First-principles data

CuAu-I ordered In0.5Ga0.5As (space group P-4m2, no. 115), gallium-on-arsenic antisite defect, ordered phase of the alloy, minimum-energy defect configuration at each q by r2SCAN (remark: one charge would lose its carrier to a band; not checked against measurements) -> transition level above valence band (0/-1) 0.35 eV, pressure coefficient of the transition level's height above the valence band (0/-1) 11 meV/GPa, pressure coefficient of the transition level's depth below the conduction band (0/-1) 85 meV/GPa